Computed values

GaAlN2 in No. 115, ε_biax = -0.8% in the (001) plane by QSGW (remark: doubtful: the differences between the cells may be largely numerical noise or rounding) => theoretical VBM–CBM gap 5.13 eV